{"compound": "wurtzite GaN", "system": "As_N–Mn_Ga center, charge +2, spin 1, about C3v symmetry, nucleus: Mn with 3 N at 1.80 to 1.81 Å and 1 As at 2.23 Å, part of the defect and with the most spin", "method": "DD-PBE0 on HSE06 geometries", "remark": "not checked against measurements", "⁵⁵Mn NQCC (eQV_zz/h) [MHz]": 5.43}